Calculated properties

[r2SCAN on r2SCAN+rVV10 geometries] freestanding (010)-oriented monoclinic Hf0.5Zr0.5O2 (P21/c) thin film with a thickness of 6 cation layers, cations ordered in alternating Hf and Zr planes, 2 HCl per surface, in-plane cell area 27 Å² (remark: not checked against measurements; sensitive to the arrangement of H): magnitude of the difference between its faces' vacuum levels = 0.01 eV